Calculated properties

Compound  System  Theory  Remark  Result
otherwise clean Si(001)-(2×1) surface  reaction GeH2* → Ge* + H2(g) (elimination from an adsorbed fragment; the group's H leaves with one of its own H atoms) bridging neighbouring atoms of two dimers in one row (Si and Si), 2.36 nm² cell  r2SCAN+rVV10  not checked against measurements; a state with two lone dangling bonds may have a lower, spin-polarized form  activation barrier 1.74 eV; reverse barrier (from the adsorbed products) 0.47 eV
amorphous SiO2 terminated with free OH groups at 1.4 per nm²  etch step (*O)3SiF + HCl(g) → (*O)2SiClF + *OH (HCl breaking the Si-O back bond), at the Si that starts bonded to F at 1.58, O at 1.62, O at 1.64 and O at 1.66 Å, whose 1.66 Å bond breaks, 1.45 nm² cell  r2SCAN+rVV10  this method missed its lab check on barriers; one patch of a glass that a learned potential made; one site of one small amorphous model; the surface is metastable, as it has a lower form  activation barrier (from the adsorbed state) 0.78 eV; transition-state energy (relative to the separated reactants) 0.46 eV; reverse barrier 1.66 eV